Calculated properties

Formula, Symmetry, Case, Functional, Remark, Result
rhombohedral ZnAl₁₀O₁₆, "R3m, rhombohedral", "Mg(Al), Wyckoff site 3a, x = 0, y = 0, z = 0.62", r²SCAN with HSE06 band edges, further charges may be stable, unpaired electrons (charge 0) 1; unpaired electrons (charge -1) 0.00
Ba2Ta2O7, Cmcm, "(010) surface, ending in 2 O over Ba", r²SCAN, -, filled surface states above valence top 0.16 eV; tensile surface stress averaged over directions 0.8 N/m